{"compound": "orthorhombic Ag3Sn", "space_group": "#44", "system": "Sn-119 Mossbauer data", "method": "DFT (r2SCAN)", "Sn isomer shift relative to CaSnO3 or SnO2 [mm/s]": 2.20, "quadrupole splitting ΔEQ of Sn [mm/s]": -0.58, "principal EFG component Vzz at the Sn site [×10²¹ V/m²]": 6.11, "EFG asymmetry (Sn)": 0.94}
{"compound": "eta-AuSn4", "space_group": "#68", "system": "Sn-119 Mossbauer data", "method": "DFT (r2SCAN)", "Sn isomer shift relative to CaSnO3 or SnO2 [mm/s]": 2.65, "quadrupole splitting ΔEQ of Sn [mm/s]": -0.37, "principal EFG component Vzz at the Sn site [×10²¹ V/m²]": 4.00, "EFG asymmetry (Sn)": 0.80}